HSE06 (partly with r²SCAN force constants) + T-matrix and Boltzmann transport gives bromine replacing oxygen in wurtzite zinc(II) oxide (charge state +1, free-carrier scattering neglected, defect concentration 1 × 10²⁰ cm⁻³, directionally averaged) (remark: the same calculation in r2SCAN missed its lab check on dopants that give free carriers) a κL (300 K, defect mass perturbation only) of 46.3 W/(m K).
DFT-HSE06 gives monoclinic (P21/c) Hf0.5Zr0.5O2 with S on 1.56% of the anion sites (stress-free, one quasi-random Hf16Zr16O63S cell) (remark: not checked against measurements) a pseudocubic short-axis length of 5.143 Å, a middle pseudocubic lattice parameter of 5.226 Å and a longest cell edge in the pseudocubic setting of 5.281 Å.
HSE06 on r²SCAN geometries predicts that an H atom (of a hydroxyl; nearest O at 0.968 and 2.42 Å; its O has Zn at 1.94 Å (which has 4 O), Zn at 2.08 Å (4 O), Zn at 2.20 Å (4 O)) at interstitial H (charge +1; as a hydroxyl; nearest metals Zn at 2.3 Å, Zn at 2.4 Å, Zn at 2.4 Å, Zn at 2.6 Å and Ga at 3.6 Å) in gallium zinc oxide (amorphous, 1 Ga per 1 Zn) (remark: such values missed their lab check, which had only other elements; a learned potential made the glass) has a C_Q (e²qQ/h) of ²H of 0.296 MHz and an electric-field-gradient (EFG) asymmetry η of 0.05.
LAK on r²SCAN geometries gives an O atom (bonded to 3 Ga; 2.60 Å from the defect) at interstitial H (charge -1; as H on metal; nearest metals Ga at 1.6 Å, Zn at 2.4 Å, Ga at 2.8 Å, Zn at 2.9 Å and Ga at 3.0 Å) in a-In–Ga–Zn–O with cation ratio In:Ga:Zn = 1:4:1 (remark: such values missed their lab check; a learned potential made the glass; usually not the lowest form at this charge) a ¹⁷O QCC (C_Q) of 4.23 MHz.
DFT-r2SCAN predicts that a Zn atom (bonded to 4 O; 3.79 Å from the defect) at an O vacancy holding two H (charge +2; as one H on metal and a hydroxyl; the missing O was bonded to 2 In and 1 Zn; nearest metals In at 1.8 Å, Zn at 2.5 Å, Zn at 2.7 Å, In at 2.8 Å and Zn at 3.2 Å) in a-In–Ga–Zn–O with cation ratio In:Ga:Zn = 2:1:2 (remark: such values missed their lab check; a learned potential made the glass; the structure isn't a minimum in HSE06; includes a lasting rearrangement of the glass) has a ⁶⁷Zn quadrupolar coupling constant C_Q of 26.6 MHz and an electric-field-gradient (EFG) asymmetry η of 0.84.
rev-vdW-DF2 gives the AbC CbA-stacked antiparallel heterobilayer of CdCl2 (top) and ZrSe2 (bottom) (stacking listed bottom to top, anions in uppercase, layers strained to a common in-plane lattice constant) (remark: not checked against measurements; sensitive to the choice of valence shells) a relative stacking energy (AbC AcB set to zero) of 64.15 meV per unit cell and a d_int (distance between the layers' facing atomic planes) of 3.630 Å.
r²SCAN+rVV10 predicts that the band of the rock of CH3 bonded to Si (mixed with the rock of CH3 bonded to Mo and Si; the higher in wavenumber of 2 such; one mode per cell) at the reacting site before the step F* + SiMe3* → SiMe3F (earlier: SiMe3F dissociates at its bond to F) on Mo(110) with no preadsorbed species (cell area 1.1 nm²) (remark: not checked against measurements) has an absolute IR intensity A per cell (E-field perpendicular to the surface) of 0.2 km/mol.
r²SCAN+rVV10 gives a gain peak (mostly the antisymmetric C-H stretch of CH3 bonded to C) in the infrared difference spectrum (after less before, reacting groups only, field normal to the surface, 20 cm-1 line width) of the step O-H* + SiMe3(NEt2) → O-SiMe2(NEt2)* + CH4 on amorphous SiO2 with a surface OH density of 4.1 nm⁻² (cell area 1.5 nm²) (remark: such values missed their lab check in r2SCAN+rVV10; one small patch, and a learned potential made the glass; the product may have lower forms) a harmonic normal-mode frequency of 3097 cm-1.
r²SCAN + a Boltzmann size-effect model predicts that AlLuSi in Cmcm, No. 63 (monocrystalline with (001) top facet, current flow along [100], zero surface specularity) (remark: not checked against measurements; its bulk resistivity comes from a calculation that missed its lab check) has a ρ_film (5 nm, 295 K) of 20.3 μΩ-cm, a ρ_film (10 nm, 295 K) of 15.7 μΩ-cm and a ρ_film (20 nm, 295 K) of 13.1 μΩ-cm.
DFT-r2SCAN predicts that V_O near the a-SiO2/β-Ga2O3(-201) interface (d = 5.7 Å from interface 1 into a-SiO2, local coordination 2 × Si) (remark: one site in one model; not converged with the cell's size; the same calculation in HSE06 missed its lab check) has a (+2/0) trap energy level above the β-Ga2O3 valence band (ET − EV) of 0.94 eV.
transition-state theory on rev-vdW-DF2 with r²SCAN+rVV10's prefactor gives an isolated Mn adatom on monolayer WSe2 under 1.5% biaxial tensile strain (remark: the same calculation in r2SCAN+rVV10 missed its lab check on barriers; a closer site of lower spin may have been missed) a rate constant k_hop(25 °C) per path, easiest direction of 1.1e+11 s⁻¹ and a rate constant k_hop(100 °C) per path, easiest direction of 2.6e+11 s⁻¹.
transition-state theory on RPBE with r²SCAN+rVV10's prefactor predicts that a single Mo adatom on the Al_0.75Ta_0.25 top layer of Al(111) (remark: not checked against measurements; the added element's arrangement is assumed; the prefactor is assumed, and may be tenfold off) has a kex per path, adatom ↔ surface atom (T = 25 °C) of 9.1e-07 s⁻¹, a kex per path, adatom ↔ surface atom (T = 100 °C) of 0.0061 s⁻¹, a kex per path, adatom ↔ surface atom (T = 250 °C) of 140 s⁻¹ and a kex per path, adatom ↔ surface atom (T = 400 °C) of 37000 s⁻¹.
TASK on r²SCAN+rVV10 geometries predicts that (001)-oriented polar orthorhombic Hf0.5Zr0.5O2 (space group Pca2_1) between short-circuited boron-terminated ZrB2(0001) electrodes (tFE = 8 cation layers, ordered alloy, ZrB2 (AlB2 type) strained to match the FE, single domain, abrupt electrode/FE interfaces, P = 0 for cubic fluorite) (remark: not checked against measurements) has an out-of-plane electric field Ez inside the film (negative if antiparallel to P) of 4.9 MV/cm.
TASK on r²SCAN geometries predicts that Ge-doped GaP (F-43m, 6.25% of Ga sites substituted, 1.5×10²¹ cm⁻³) (periodically repeated neutral dopants, lattice constants fixed at the undoped r2SCAN values, no SOC) (remark: not checked against measurements; its carriers are neither clearly free nor bound) has a magnetic moment per dopant atom of 0.62 μB, a Ge magnetic moment of 0.12 μB and a magnetic moment on the nearest neighbors of Ge of 0.18 μB.
PBEsol on r²SCAN+rVV10 geometries gives the short-circuited Mo(110)/Pca2_1-HfO2(001)/Mo(110) heterostructure (8 cation planes thick, bcc Mo strained to fit the film, abrupt single-domain model, polarization counted from cubic fluorite, with 1/2 O removed and 1/2 N added for each outermost cation at its top interface, polarized away from the top interface) (remark: not checked against measurements; includes any change in the interface's reconstruction) an energy change from the stoichiometric interface (relative to O2 and N2 at 0 K, uncorrected) of 1.94 eV per O replaced.
r²SCAN+rVV10 on rescaled r²SCAN geometries gives the chlorine interstitial in cobalt monosilicide in P2_13, No. 198 (ground-state interstitial configuration, 2 Co + 2 Si nearest neighbours of Cl, Si host atoms displaced from ideal positions, μ_Cl from Cl2 gas) (remark: not checked against measurements; the small cell strains the interstitial, raising its energy) an E_sol (no ZPE) of 8.79 eV and an E_sol incl. r2SCAN ZPE of 8.85 eV.
r²SCAN on HSE06 geometries gives N on O's site next to a vacancy of In in bixbyite In2O3 in Ia-3 (charge 0, spin 1, on the In site with 6 O at a mean 2.19 Å, about C1 symmetry, nucleus: In with 5 O at 2.10 to 2.20 Å and 1 N at 2.54 Å, 2.54 Å from the atom with the most spin) a NQCC of ¹¹⁵In of 258 MHz and a site spin magnetisation (Voronoi-cell integration) of 0.028 electrons.
DFT-r2SCAN gives an In atom (bonded to 6 O at 2.11 to 2.40 Å) in indium zinc oxide (amorphous, 5 In per 1 Zn) (defect-free, melt-quenched sample 5) (remark: such values missed their lab check, which had only other elements; a learned potential made the glass) a ¹¹⁵In C_Q of 218 MHz and an electric-field-gradient (EFG) asymmetry η of 0.60.
transition-state theory on r²SCAN+rVV10 predicts that the etch step CCl4(g) → CCl3 (on 2 Mg) + Cl (on 2 Mg), where the CCl3 is held only through its Cl, with no bond from its C to the surface (CCl4 breaking its C-Cl bond) on bare MgO(100) (1.41 nm² cell) (remark: not checked against measurements; the saddle may be that of another motion) has a common logarithm of the rate in s⁻¹ per empty site for crossing the barrier from the gas at 1 Torr and 25 °C of -11.8, a common logarithm of the rate in s⁻¹ per empty site for crossing the barrier from the gas at 1 Torr and 250 °C of -5.0, a common logarithm of the rate in s⁻¹ per empty site for crossing the barrier from the gas at 1 Torr and 600 °C of -1.2, a log base 10 of the per-second reaction rate constant of the adsorbed species at 25 °C of -9.0, a log base 10 of the per-second reaction rate constant of the adsorbed species at 250 °C of 1.2 and a log base 10 of the per-second reaction rate constant of the adsorbed species at 600 °C of 6.7.
DFT-HSE06 gives magnesium replacing hafnium in polar orthorhombic hafnium dioxide in Pca2_1, No. 29 (charge -1, spin 1/2, about C1 symmetry, nucleus: O with 1 Mg at 2.11 Å and 2 Hf at 2.24 to 2.26 Å, with the most spin) (remark: this charge is never the stable one; the electron may be partly the host's own) a ¹⁷O HFC principal value Aii (lowest in magnitude) of 78.1 MHz, a ¹⁷O principal hyperfine coupling constant (middle by magnitude) of 79.4 MHz, a ¹⁷O HFC principal value Aii (greatest in magnitude) of -300 MHz and a core spin-polarisation contribution to A_iso(¹⁷O) of 107 MHz.
DFT-PBEsol gives the band of the O-H stretch of OH bonded to Si (one mode per cell) at the reacting site after the step O-H* + MoO2Cl2 → O-MoO2Cl* + HCl on Si(111), with one OH on each top Si atom (1.2 nm² cell) (remark: an idealized termination; the product may have lower forms) a harmonic normal-mode frequency of 3638 cm-1.
DFT-r2SCAN predicts that cubic BN (F-43m) doped with Be on 1.56% of the B sites (1.3×10²¹ cm⁻³) (periodically repeated neutral dopants, lattice constants fixed at the undoped r2SCAN values, no SOC) (remark: not checked against measurements) has a Fermi level depth below the valence band maximum (undoped host, rigid-band approximation, same hole concentration) of 0.202 eV and a density of states at EF with the host bands unperturbed and EF shifted to give the same hole concentration of 9.9e+21 per eV per cm³.
DFT-r2SCAN gives a Si dangling bond (backed by two Si and one Ge, a centre of the Pb family) with added Cl near the interface of SiO2 on Si0.5Ge0.5(001) strained to Si (0.9 Å into the Si0.5Ge0.5 from interface 1) (remark: one site in one model; shallow levels aren't counted; a lower structure may be missing) a q (E_VBM ≤ EF ≤ E_CBM, Si0.5Ge0.5) of 0.00 e.
harmonic transition-state theory on rev-vdW-DF2 predicts that the reaction H2O* → OH* + H* on Ir(211) precovered with 1.6 hfac per nm² (1.82 nm² cell, hfac: hexafluoroacetylacetonate) (remark: this method missed its lab check on clean surfaces' barriers) has a log₁₀ of the forward rate constant kf (s⁻¹) at 200 °C of 4.7, a log₁₀ of the forward rate constant kf (s⁻¹) at 300 °C of 6.2, a log₁₀ of the forward rate constant kf (s⁻¹) at 400 °C of 7.4 and a log10 of the reverse rate coefficient in s⁻¹ per surface site at 300 °C, for unit coverages of the reacting species of 2.7.